KCrIrAs₂ [No. 119]
functional: r2SCAN
largest atomic moment: 2.75 μB
magnetisation: 0.00 T
size of the spin polarisation at Fermi level: 0.0 %
lead of parallel spins over the best other order: -6 meV per magnetic atom